| compound | symmetry | method | remark | result | experimental value |
|---|---|---|---|---|---|
| Ba2Pt | Pnma, No. 62 | DFT-r2SCAN | - | density 5.81 g/cm³; signed distance to the hull of all other phases (positive above) -35 meV/atom; cohesive energy per atom 3.97 eV/atom; total DOS at the Fermi energy 0.43 per eV per atom | - |
| lithium-doped SnSe with a dopant concentration of 10^19.62 cm⁻³, grown at 283 °C and anion share 1 | - | r2SCAN | - | log10 hole carrier concentration (cm-3) 19.64; decimal logarithm of the solubility in atoms per cubic centimetre 19.44; supersaturation Δμ 0.0396 eV | - |
| GeO2, doped with 10^15 cm⁻³ Ga, grown at 1300 °C with anion share 1 and 10^0 bar of hydrogen | - | r2SCAN | hydrogen from H2 or its compound with the anion, whichever gives it the lower chemical potential | Fermi level at room temperature 0.276 eV; acceptor ionization energy 0.112 eV; log10 of the compensating charge density in cm⁻³ 13.2; decimal logarithm of the solubility in atoms per cubic centimetre 20.78; supersaturation Δμ -2.80 eV | - |
| Cd4GeSe6 | Cc | r2SCAN+rVV10 | - | density 5.69 g/cm³; signed distance to the hull of all other phases (positive above) 1 meV/atom; cohesive energy per atom 2.94 eV/atom | density 5.57 g/cm³ (monoclinic, directly measured density) |